{"formula": "CrSiTe₃", "sg": "R3̄", "case": "temperature: 600 K", "xc": "r²SCAN+rVV10", "size of cubic forces relative to harmonic forces in per cent for classical thermal motion": 24, "percentage share of four-phonon interactions in the scattering of heat-conducting phonons": 10, "100 × κ_C/(κ_P + κ_C)": 2}
{"formula": "NiCr₅S₈", "sg": "P2/m", "case": "temperature: 300 K", "xc": "r2SCAN meta-GGA", "size of cubic forces relative to harmonic forces in per cent for classical thermal motion": 16, "percentage share of four-phonon interactions in the scattering of heat-conducting phonons": 5, "100 × κ_C/(κ_P + κ_C)": 4}
{"formula": "InNbB₂O₆", "sg": "Pmn2₁", "xc": "r2SCAN meta-GGA", "remark": "has imaginary modes", "static k value": 22}
{"formula": "HoTe₃", "sg": "Cmcm", "xc": "r²SCAN with spin–orbit coupling", "remark": "The undoped crystal's own electrons and holes change the coefficient by 10 μV/K or more up to 10²¹ per cm³ at 300 K, up to 10²¹ at 600 K and up to 10²¹ at 900 K, and the second set's often at heavier doping and lower temperature too. Those values, of which some even have their sign reversed, hang on the overlap, and on giving electrons and holes the same relaxation time. r2SCAN can close a real gap", "thermoelectric power of the undoped crystal at 300 K [μV/K]": -4, "thermoelectric power of the undoped crystal at 600 K [μV/K]": -6, "thermoelectric power of the undoped crystal at 900 K [μV/K]": -9}
{"formula": "La₄N₂Te₂Se", "sg": "C2/m", "xc": "r²SCAN with spin–orbit coupling", "remark": "The undoped crystal's own electrons and holes change the coefficient by 10 μV/K or more up to 10¹⁸ per cm³ at 900 K, and the second set's often at heavier doping and lower temperature too. Those values hang on the gap, and on giving electrons and holes the same relaxation time. r2SCAN usually makes a gap too narrow. HSE06 gives these bands a gap of 1.21 eV", "thermoelectric power of the undoped crystal at 600 K [μV/K]": 49, "thermoelectric power of the undoped crystal at 900 K [μV/K]": -8}
{"formula": "KCaUCl₆", "sg": "P3̄1c", "xc": "r²SCAN+U", "mean onsite force constant of the potassium atoms [N/m]": 24, "mean onsite force constant of the calcium atoms [N/m]": 94, "mean onsite force constant of the uranium atoms [N/m]": 162, "mean onsite force constant of the chlorine atoms [N/m]": 53}
{"formula": "In₆S₇", "sg": "P2₁/m", "case": "n-type carriers", "xc": "r²SCAN with spin–orbit coupling", "remark": "The undoped crystal's own electrons and holes change the coefficient by 10 μV/K or more up to 10¹⁸ per cm³ at 600 K and up to 10¹⁹ at 900 K, and the second set's often at heavier doping and lower temperature too. Those values hang on the gap, and on giving electrons and holes the same relaxation time. r2SCAN usually makes a gap too narrow. HSE06 gives these bands a gap of 0.81 eV", "highest power factor normalised by the relaxation time at 300 K [×10¹⁰ W/(m K² s)]": 6.5, "highest power factor normalised by the relaxation time at 600 K [×10¹⁰ W/(m K² s)]": 18, "highest power factor normalised by the relaxation time at 900 K [×10¹⁰ W/(m K² s)]": 29}
{"formula": "V₃Si₂O₈", "sg": "Pc", "case": "temperature: 300 K", "xc": "r²SCAN+U", "intragrain lattice thermal conductivity along a for a grain size of 100 nm [W/(m K)]": 7.9, "κ_L ∥ b (within one 100 nm grain) [W/(m K)]": 7.7, "c-axis lattice thermal conductivity of a single 100 nm grain [W/(m K)]": 8.3}
{"formula": "Ca₂Ni₃O₈", "sg": "C2/m", "case": "temperature: 300 K", "xc": "r²SCAN+U", "frequency at which the normalised accumulated lattice thermal conductivity for 100 nm crystallites reaches 50% [cm^-1]": 122, "frequency at which the normalised accumulated lattice thermal conductivity for 100 nm crystallites reaches 90% [cm^-1]": 269}
{"formula": "CsMoO3(IO3)", "sg": "Pna21", "xc": "r2SCAN meta-GGA", "remark": "without LO-TO splitting", "highest-frequency Γ mode without LO–TO splitting [cm^-1]": 969}
{"formula": "TiRhSn", "sg": "Cm", "xc": "r2SCAN meta-GGA", "high-frequency dielectric constant": 25.1, "phonon contribution to the static permittivity": 11.2, "refr. index": 5.01, "double refraction": 0.155, "sub-bandgap reflectance": 0.445, "electronic part of the polarisability (α_el) [Å³ per formula unit]": 11.8}
{"formula": "NaGaO₂", "sg": "R3̄m", "case": "temperature: 600 K", "xc": "r2SCAN meta-GGA", "frequency at which the normalised accumulated lattice thermal conductivity for 100 nm crystallites reaches 50% [cm^-1]": 138, "frequency at which the normalised accumulated lattice thermal conductivity for 100 nm crystallites reaches 90% [cm^-1]": 306}
{"formula": "AgAlGeSe₄", "sg": "I4̄", "xc": "r²SCAN+rVV10", "mean onsite force constant of the silver atoms [N/m]": 53, "mean onsite force constant of the aluminum atoms [N/m]": 166, "mean onsite force constant of the germanium atoms [N/m]": 213, "mean onsite force constant of the selenium atoms [N/m]": 132}
{"formula": "Ti5Si4", "sg": "P41212", "xc": "r2SCAN meta-GGA", "rms vibrational amplitude of titanium along a single axis at T = 0 K [Å]": 0.040, "rms vibrational amplitude of silicon along a single axis at T = 0 K [Å]": 0.046}
{"formula": "LaGaTiO₅", "sg": "C2/c", "case": "p-type carriers", "xc": "r²SCAN with spin–orbit coupling", "absolute Seebeck coefficient S(T = 600 K) at doping level N = 1e+18 cm⁻³ [μV/K]": 784, "absolute Seebeck coefficient S(T = 600 K) at doping level N = 1e+19 cm⁻³ [μV/K]": 585, "absolute Seebeck coefficient S(T = 600 K) at doping level N = 1e+20 cm⁻³ [μV/K]": 388, "absolute Seebeck coefficient S(T = 600 K) at doping level N = 1e+21 cm⁻³ [μV/K]": 196}
{"formula": "Y₂SnSe₄", "sg": "C2/m", "case": "n-type carriers", "xc": "r²SCAN with spin–orbit coupling", "remark": "The undoped crystal's own electrons and holes change the coefficient by 10 μV/K or more up to 10¹⁸ per cm³ at 900 K, and the second set's often at heavier doping and lower temperature too. Those values hang on the gap, and on giving electrons and holes the same relaxation time. r2SCAN usually makes a gap too narrow. HSE06 gives these bands a gap of 1.20 eV", "absolute Seebeck coefficient S(T = 600 K) at doping level N = 1e+18 cm⁻³ [μV/K]": -632, "absolute Seebeck coefficient S(T = 600 K) at doping level N = 1e+19 cm⁻³ [μV/K]": -434, "absolute Seebeck coefficient S(T = 600 K) at doping level N = 1e+20 cm⁻³ [μV/K]": -240, "absolute Seebeck coefficient S(T = 600 K) at doping level N = 1e+21 cm⁻³ [μV/K]": -74}